Computed values

Sr₃Cu₂ (space group R3̄) by r²SCAN -> E_form 0.00 eV per atom
Mg5RhAu6 (space group Immm) by r²SCAN -> distance between the nearest magnesium and gold atoms 2.73 Å, distance between the nearest rhodium and gold atoms 2.84 Å